At the DFT-r2SCAN level, CdAl2S4 in Imma shows a degree of cancellation of the positive thermal expansivity contribution by negative-γ phonon modes at T = 300 K (r2SCAN meta-GGA) of 15 %. According to DFT-r2SCAN, MgPdF6 in R-3 has a degree of cancellation of the positive thermal expansivity contribution by negative-γ phonon modes at T = 300 K (r2SCAN meta-GGA) of 0.00 %. At the DFT-r2SCAN level, L12-ordered CoPt3 shows a degree of cancellation of the positive thermal expansivity contribution by negative-γ phonon modes at T = 300 K (r2SCAN meta-GGA) of 0.00 % and a r2SCAN full-QHA average linear CTE at 300 K of 10.2 ppm/K. At the DFT-r2SCAN level, TbB12 in Fm-3m shows a degree of cancellation of the positive thermal expansivity contribution by negative-γ phonon modes at T = 300 K (r2SCAN meta-GGA) of 1 % and a r2SCAN full-QHA average linear CTE at 300 K of 4.1 ppm/K. Experiment gives TbB12 (Fm-3m) a linear thermal expansion coefficient of 3.2 10⁻⁶/K. According to DFT-r2SCAN, YAlO3 in Pnma has a degree of cancellation of the positive thermal expansivity contribution by negative-γ phonon modes at T = 300 K (r2SCAN meta-GGA) of 0.00 % and a r2SCAN full-QHA average linear CTE at 300 K of 7.1 ppm/K. Measurements on it find a linear thermal expansion coefficient of 8.2 10⁻⁶/K. According to DFT-r2SCAN, corundum-type Mg4Ta2O9 has a degree of cancellation of the positive thermal expansivity contribution by negative-γ phonon modes at T = 300 K (r2SCAN meta-GGA) of 0.00 % and a r2SCAN full-QHA average linear CTE at 300 K of 8.3 ppm/K. At the DFT-r2SCAN level, K4ZnSeS2 in P-1 shows a degree of cancellation of the positive thermal expansivity contribution by negative-γ phonon modes at T = 300 K (r2SCAN meta-GGA) of 3 %. At the DFT-r2SCAN level, NiZn2 in Immm shows a degree of cancellation of the positive thermal expansivity contribution by negative-γ phonon modes at T = 300 K (r2SCAN meta-GGA) of 0.00 % and a r2SCAN full-QHA average linear CTE at 300 K of 18.8 ppm/K. According to DFT-r2SCAN, Os11IrSi12 in P4/mmm has a degree of cancellation of the positive thermal expansivity contribution by negative-γ phonon modes at T = 300 K (r2SCAN meta-GGA) of 0.00 % and a r2SCAN full-QHA average linear CTE at 300 K of 7.8 ppm/K. At the DFT-r2SCAN level, CaZr(BO3)2 in R-3 shows a degree of cancellation of the positive thermal expansivity contribution by negative-γ phonon modes at T = 300 K (r2SCAN meta-GGA) of 7 % and a r2SCAN full-QHA average linear CTE at 300 K of 6.0 ppm/K. At the DFT-r2SCAN level, double perovskite Cs2AgInF6 in Fm-3m shows a degree of cancellation of the positive thermal expansivity contribution by negative-γ phonon modes at T = 300 K (r2SCAN meta-GGA) of 1 % and a classical-limit thermal pressure coefficient (r2SCAN) of 3.04 MPa/K. According to DFT-r2SCAN, fergusonite TbNbO4 has a degree of cancellation of the positive thermal expansivity contribution by negative-γ phonon modes at T = 300 K (r2SCAN meta-GGA) of 0.00 %, a r²SCAN coefficient of thermal expansion along the direction of lowest expansion at 300 K of -19.0 ppm/K, a maximum directional CTE α_max (r2SCAN, 300 K) of 37.4 ppm/K, a range of linear CTE across the three axes (r2SCAN, 300 K) of 56.3 ppm/K and a thermal expansion coefficient along the axis of lowest expansion at 300 K calculated with r2SCAN of -19.0 ppm/K. At the DFT-r2SCAN level, Be2GeO4 in Pnnm shows a degree of cancellation of the positive thermal expansivity contribution by negative-γ phonon modes at T = 300 K (r2SCAN meta-GGA) of 0.00 % and a r2SCAN full-QHA average linear CTE at 300 K of 7.8 ppm/K. At the r2SCAN+rVV10 level, Cs2AgNbTe4 in P-1 shows a degree of cancellation of the positive thermal expansivity contribution by negative-γ phonon modes at T = 300 K (r2SCAN meta-GGA) of 0.00 %. According to DFT-r2SCAN, Li4ZnGa2 in R-3m has a degree of cancellation of the positive thermal expansivity contribution by negative-γ phonon modes at T = 300 K (r2SCAN meta-GGA) of 0.00 %, a r2SCAN full-QHA average linear CTE at 300 K of 34.6 ppm/K and a product of the modulus of elasticity E and the squared mean coefficient of linear thermal expansion at 300 K from r²SCAN of 74.6 J/(m³ K²). According to DFT-r2SCAN, BaMg2Si2O7 in C2/c has a degree of cancellation of the positive thermal expansivity contribution by negative-γ phonon modes at T = 300 K (r2SCAN meta-GGA) of 0.00 %, a r2SCAN full-QHA average linear CTE at 300 K of 11.9 ppm/K, a maximum directional CTE α_max (r2SCAN, 300 K) of 13.8 ppm/K, a r²SCAN coefficient of thermal expansion along the direction of lowest expansion at 300 K of 6.6 ppm/K, a thermal expansion coefficient along the axis of lowest expansion at 300 K calculated with r2SCAN of 6.6 ppm/K and a range of linear CTE across the three axes (r2SCAN, 300 K) of 7.3 ppm/K. At the DFT-r2SCAN level, YTa3N6 in P21/m shows a degree of cancellation of the positive thermal expansivity contribution by negative-γ phonon modes at T = 300 K (r2SCAN meta-GGA) of 0.00 % and a r2SCAN full-QHA average linear CTE at 300 K of 8.9 ppm/K. According to DFT-r2SCAN, Mg6ZnBe5Si6O24 in P1 has a degree of cancellation of the positive thermal expansivity contribution by negative-γ phonon modes at T = 300 K (r2SCAN meta-GGA) of 36 %, a r2SCAN full-QHA average linear CTE at 300 K of 2.2 ppm/K and a relaxation strength for thermoelastic damping (TED) at 300 K from r2SCAN of 0.76 parts per thousand.